First-principles data

When the recoil ejection of SiO from the surface of initially bare β-Si3N4(10-10), then modified (2 N replaced by 3 O: 6.0 per nm²) (kick along the outward normal to the group SiO as a whole with ligands that it shared with its neighbours, which has 3 Si-O and 1 O-Si bonds to the surface and whose Si lies 2.42 Å below the highest atom, 1.32 nm² cell at 0 K, one trajectory after a recoil of 29.02 eV) is calculated with r²SCAN molecular dynamics, the perpendicular kinetic energy E_⊥ of SiO at 4.86 fs is 25.61 eV, the perpendicular kinetic energy E_⊥ of SiO at 9.9 fs is 21.43 eV, the perpendicular kinetic energy E_⊥ of SiO at 14.97 fs is 17.45 eV, the perpendicular kinetic energy E_⊥ of SiO at 21.01 fs is 13.57 eV, the perpendicular kinetic energy E_⊥ of SiO at 28.79 fs is 9.29 eV and the perpendicular kinetic energy E_⊥ of SiO at 37.04 fs is 5.95 eV.